Calculated properties

vitreous TiO$_{2}$, reaction Ti-O + H2 → Ti-H + H-O of one molecule with one Ti-O bond, lowest value found among bonds of this type by PBE0-D3(BJ) on r²SCAN+rVV10 geometries (remark: barely checked against measurements; a learned potential made the glass; probably about 0.2 eV too low, to judge by coupled cluster on molecules; the search is unsure in glasses with a metal; reducing the cations instead may be far more favourable; the attacked bond doesn't fully break) → ΔE‡ (relative to the separated gas molecule and glass) 1.09 eV
amorphous Si$_{3}$N$_{4}$ with 4.3 NH$_{2}$ and 4.3 NH per 100 Å² of surface, reaction Mo(CO)6 → MoC6O6(NH2)* (in which the surface's Si-N bond parts, with what it took from the surface in brackets) at a full inhibitor layer of 1,2,4-triazole (bound by triazole + NH2* → C2H2N3* + NH3; 3.4 per nm²), 1.16 nm² surface unit cell by r²SCAN+rVV10 (remark: not checked against measurements; its edge-sharing tetrahedra may be unusually reactive; one patch of a glass that a learned potential made; the slab has a lower form) → apparent barrier (transition state vs. separated reactants) 1.29 eV, activation barrier relative to the adsorbed state 1.95 eV, ΔE$_{TS}$, inhibited minus uninhibited surface, each at its best site 0.29 eV, ΔE$_{r}$ for forming the adsorbed products from the non-interacting reactants -0.41 eV